Simulation summary

1. MnFePt2Ni4 (Pmm2), +0.8% biaxial strain in the (001) plane: PBEsol+DMFT calculated E_gap 0.00 eV
2. LaPt₄In (Cmmm): LDA calculated E_gap 0.00 eV
3. CsAsH4 (C2): HSE06 calculated E_gap 2.32 eV
4. Cu₂In₂S₃Te (C2), 2 GPa: HSE06 calculated E_gap 1.24 eV
5. Ta₅Al (C2/m), 6 GPa: PBEsol calculated E_gap 0.00 eV
6. NbMo₂CrN₄ (P3m1): v2-sregTM calculated E_gap 0.00 eV
7. cadmium metastannate (CdSnO₃) (R3̄c): PBEsol calculated E_gap 0.76 eV; vs experiment: CdSnO3 (perovskite): band gap 3.0 eV
8. TiIr (Pm3̄m): rSCAN calculated E_gap 0.00 eV; vs experiment: TiIr (phase not stated): band gap 0 eV (a metal, no gap)
9. CdHg₂ZnTe₄ (R3m): r2SCAN calculated E_gap 0.15 eV
10. Hg₃ZnSTe₃ (R3m), [112̄0], [0001] shear strain component = +1.8%: PBEsol (remark: doubtful: the gap is so narrow that the bands may be crossed or inverted) calculated E_gap 0.05 eV
11. MgAl₂PbO₆ (R3), in the unit cell of MgAl₂GeO₆: HSE06 calculated E_gap 3.43 eV
12. C₄O₂Se₄ (P2₁/c), (010) in-plane biaxial strain of +1.5%, no out-of-plane cell relaxation: DD-RSH-CAM calculated E_gap 4.75 eV